First-principles data

r²SCAN gives fluorine interstitial (F_i) in a-InGaZnO4 quenched at a rate of 3 K/ps (charge state -1, fluoride ion, bond lengths F–Ga 1.94 Å and F–In 2.17 Å) (remark: a learned potential made the glass) a wavenumber of the highest harmonic normal mode of the defect in a frozen host of 384 cm⁻¹ and a net Bader charge of that fluorine atom of -0.79 e.
r²SCAN predicts that F at an interstitial site in amorphous In-Ga-Zn oxide (In:Ga:Zn = 5:1:6 at. ratio) (total charge -1, fluoride configuration, first shell of F: 3 Zn at 1.95, 2.10 and 2.32 Å) (remark: a learned potential made the glass) has a wavenumber of the highest harmonic normal mode of the defect in a frozen host of 373 cm⁻¹ and a net Bader charge of that fluorine atom of -0.79 e.
r²SCAN predicts that a-In2O3 containing one excess H2O as molecular water or two hydroxyls (charge 0, as two hydroxyls, with O bonded to In at 2.19 Å, In at 2.20 Å, In at 2.62 Å, and O bonded to In at 2.21 Å, In at 2.23 Å) (remark: a learned potential made the glass) has a wavenumber of the highest harmonic normal mode of the defect in a frozen host of 3677 cm⁻¹ and a mean Bader charge on those oxygen atoms of -1.27 e.
r²SCAN predicts that the nitrogen-on-oxygen substitutional defect in amorphous indium-gallium-zinc oxide (In:Ga:Zn molar ratio of 3:1:2) (charge -1, as a nitride ion, with N bonded to In at 2.03 Å, In at 2.04 Å, In at 2.05 Å) (remark: a learned potential made the glass; in a larger cell the conduction band may take its electrons) has a wavenumber of the highest harmonic normal mode of the defect in a frozen host of 744 cm⁻¹ and a net Bader charge of that nitrogen atom of -1.48 e.
r²SCAN predicts that interstitial O in amorphous In-Zn oxide (In:Zn = 1:5) (charge -2, as an oxide ion, with O bonded to Zn at 2.00 Å, In at 2.09 Å, In at 2.24 Å, In at 2.27 Å) (remark: a learned potential made the glass) has a wavenumber of the highest harmonic normal mode of the defect in a frozen host of 559 cm⁻¹ and a net Bader charge of that oxygen atom of -1.30 e.
r²SCAN predicts that F_O in amorphous Ga-Zn oxide (Ga:Zn = 2:1) (q = +1, fluoride, d(F–Ga) = 1.91 Å, 1.94 Å) (remark: a learned potential made the glass) has a wavenumber of the highest harmonic normal mode of the defect in a frozen host of 396 cm⁻¹ and a net Bader charge of that fluorine atom of -0.77 e.
r²SCAN gives Cl on O's site in amorphous In-Ga-Zn oxide (In:Ga:Zn = 4:2:3) (charge -1, as a chloride ion, with two electrons trapped near it, with Cl bonded to In at 2.51 Å, In at 2.53 Å) (remark: a learned potential made the glass; in a larger cell the conduction band may take its electrons) a wavenumber of the highest harmonic normal mode of the defect in a frozen host of 266 cm⁻¹ and a net Bader charge of that chlorine atom of -0.64 e.
r²SCAN gives F at an interstitial site in amorphous In-Ga-Zn oxide (In:Ga:Zn = 1:3:6 at. ratio) (q = -1, fluoride, d(F–Ga) = 1.91 Å, 2.02 Å) (remark: a learned potential made the glass) a wavenumber of the highest harmonic normal mode of the defect in a frozen host of 474 cm⁻¹ and a net Bader charge of that fluorine atom of -0.81 e.
r²SCAN gives F on O's site in amorphous Ga-Zn oxide (Ga:Zn = 1:5) (charge +1, as a fluoride ion, with F bonded to Zn at 2.07 Å, Zn at 2.12 Å, Zn at 2.19 Å) (remark: a learned potential made the glass) a wavenumber of the highest harmonic normal mode of the defect in a frozen host of 288 cm⁻¹ and a net Bader charge of that fluorine atom of -0.80 e.
r²SCAN predicts that the fluorine-on-oxygen substitutional defect in amorphous indium-gallium-zinc oxide (In:Ga:Zn molar ratio of 4:1:1) (total charge +1, fluoride configuration, first shell of F: 3 In at 2.23, 2.29 and 2.30 Å) (remark: a learned potential made the glass) has a wavenumber of the highest harmonic normal mode of the defect in a frozen host of 317 cm⁻¹ and a net Bader charge of that fluorine atom of -0.79 e.
r²SCAN predicts that F_O in amorphous In-Zn oxide (In:Zn = 2:1) (charge +1, as a fluoride ion, with F bonded to Zn at 1.96 Å, In at 2.13 Å, Zn at 2.46 Å) (remark: a learned potential made the glass) has a wavenumber of the highest harmonic normal mode of the defect in a frozen host of 423 cm⁻¹ and a net Bader charge of that fluorine atom of -0.79 e.
r²SCAN predicts that F interstitial in amorphous Ga-Zn-O (Ga:Zn = 5:1) (q = -1, fluoride, d(F–Ga) = 2.08 Å, 2.13 Å) (remark: a learned potential made the glass) has a wavenumber of the highest harmonic normal mode of the defect in a frozen host of 314 cm⁻¹ and a net Bader charge of that fluorine atom of -0.81 e.